Crystal & Space group & Case & Method & Result \\
\hline
PtCoGe & - & (010) film, about 9 Å thick (on the ordered crystal's own axes), with Ru for the outermost Co & GGA-PBEsol & density of states within about 0.2 eV of the Fermi level 0.954 states/eV per atom; spin polarisation near the Fermi level -27.03 %; largest spin moment on one atom 0.529 μB \\
Pt$_2$Ag & - & (11-20) film, about 12 Å thick ({110} on the underlying cubic axes), with Au for the outermost Ag & r²SCAN & density of states within about 0.2 eV of the Fermi level 1.093 states/eV per atom \\
W$_6$Fe$_7$(10$\bar{1}$1) surface & R$\bar{3}$m & 8.0 Å film & r²SCAN & density of states within about 0.2 eV of the Fermi level 0.869 states/eV per atom; spin polarisation near the Fermi level -10.99 %; largest spin moment on one atom 3.236 μB \\
Sr3Rh4Zn2 & C2/m & (001) surface, 8.3 Å film & r²SCAN & density of states within about 0.2 eV of the Fermi level 0.923 states/eV per atom \\
Hf2Sb & I4/mmm & (001) surface, 4.7 Å film & r2SCAN+rVV10 & density of states within about 0.2 eV of the Fermi level 1.056 states/eV per atom \\
ordered PtSe$_{1.5}$Te$_{0.5}$ & Pm & sheet, 3 layers & r2SCAN+D3(BJ) & density of states within about 0.2 eV of the Fermi level 0.177 states/eV per atom \\
Pt$_6$Cu$_5$Sb & - & (001) film, about 12 Å thick (on the ordered crystal's own axes), with Ni for the outermost Cu & GGA-PBEsol & density of states within about 0.2 eV of the Fermi level 0.894 states/eV per atom; spin polarisation near the Fermi level -19.87 %; largest spin moment on one atom 0.439 μB \\
Co$_8$N(111) surface & Fm$\bar{3}$m & 4.1 Å film & GGA-PBEsol & density of states within about 0.2 eV of the Fermi level 0.951 states/eV per atom; largest spin moment on one atom 1.932 μB \\